Calculated properties

Formula, Symmetry, System, experimental value, Method, Remark, Result
tetragonal AgIn2PSe2, I-4m2, -, -, r2SCAN, -, cell volume per atom 27 Å³ per atom
trigonal CsCrBr2Cl, P3121, -, -, r2SCAN, -, largest local moment 3.60 Bohr magnetons; magnetic polarization J 0.32 T; spin polarization ratio at the Fermi energy (absolute value) 100 %; ferromagnetic stabilization energy relative to the lowest competing magnetic order 114 meV per magnetic atom
monoclinic Co2I3Cl, P21, -, -, r²SCAN+rVV10, -, net magnetic moment μ 0.0 Bohr magnetons per atom
orthorhombic Ca2SiSe4, Fddd, -, -, HSEsol, -, theoretical min. direct gap 2.96 eV; density ρ 3.69 g/cc; signed distance to the hull of all other phases (positive above) 55 meV per atom
monoclinic RbCuFeF7, C2, -, -, r²SCAN+U, -, density ρ 4.04 g/cc; signed distance to the hull of all other phases (positive above) -2 meV per atom
hexagonal YCo3Ni2, P6/mmm, -, -, PBEsol, -, net magnetic moment μ 0.8 Bohr magnetons per atom
ThCu2Ge2, I4/mmm, -, -, r2SCAN, -, modulus of rigidity 51.7 GPa; E 136 GPa
AgO, I41/amd, -, Ag2O2 (P21/c): formation enthalpy -5.8 kcal/mol (298 K), PBE, -, E_f 0.0 eV per atom
Li4BiS2Cl3, R-3m, -, -, r²SCAN+D4, -, cell volume per atom 19 Å³ per atom
hexagonal Li9BeGe2, P6/mmm, -, -, r2SCAN, -, E_f -0.2 eV per atom
orthorhombic CrTiOCl7, Imm2, -, -, PBE, -, net magnetic moment μ 0.1 Bohr magnetons per atom
fluorite-type niobium dihydride, Fm-3m, -, -, linear response in r²SCAN, -, electron-phonon coupling constant λ (r2SCAN) 0.45
MnNbI6, R3, "double counting: following, kelvin: 600", -, "PBEsol+DMFT at 600 K, paramagnetic", -, paramagnetic DFT+DMFT gap 0.0 eV; largest screened local moment along one axis from paramagnetic DMFT 4.8 Bohr magnetons; maximum root-mean-square z component of the instantaneous local moment in DMFT 4.82 Bohr magnetons
orthorhombic K3AsTe4, Pnma, -, -, r²SCAN+rVV10, the crystal is unstable, energy released on O2 uptake 6.23 eV per molecule
orthorhombic Ca2MgSb2, Cmc21, treated as non-magnetic, -, r2SCAN, -, density ρ 3.84 g/cc; crystal binding energy relative to isolated atoms 3.26 eV per atom
hexagonal CeScCSe, P63mc, -, -, PBE, -, E_f -1.0 eV per atom
triclinic HBr2, P-1, "species: HBr, start: crystal", -, r²SCAN+rVV10, -, decomposition energy per HBr released 0.30 eV per molecule; first-stage gravimetric HBr release capacity 50.3 %
chalcopyrite silver gallium sulfide, -, -, electronic permittivity 5.7 (chalcopyrite), r2SCAN, -, electronic contribution to the dielectric constant from r2SCAN 6.27
triclinic Tl2SiSe3, P-1, -, -, HSEsol, -, E_f -0.5 eV per atom
orthorhombic Sm7Cd6Si2, Cmmm, -, -, r2SCAN, -, E_f -0.5 eV per atom
rhombohedral SrHf(BO3)2, R-3, -, -, r2SCAN, -, density ρ 5.25 g/cc; signed distance to the hull of all other phases (positive above) -14 meV per atom; crystal binding energy relative to isolated atoms 6.96 eV per atom
rhombohedral CaCu2Ga, R-3m, -, -, PBEsol, -, density ρ 5.32 g/cc; DOS at E_F 0.41 per eV per atom
Lu4V3TcO14, R-3m, -, -, r²SCAN+U, -, largest local moment 1.70 Bohr magnetons; magnetic polarization J 0.28 T; ferromagnetic stabilization energy relative to the lowest competing magnetic order 12.6 meV per magnetic atom
monoclinic Hg2As3Br, C2/c, -, -, HSE06, -, theoretical min. direct gap 1.83 eV